Calculated properties

Calculations on CH3CHCH2 adsorbed on the Ru (10-11) facet with RPBE//rev-vdW-DF2 (remark: the same calculation in rev-vdW-DF2 missed its lab check on binding energies) yield a harmonic free energy of adsorption at 10 Pa (200 °C) of 0.69 eV, a harmonic free energy of adsorption at 10 Pa (300 °C) of 0.96 eV and a harmonic free energy of adsorption at 10 Pa (400 °C) of 1.22 eV.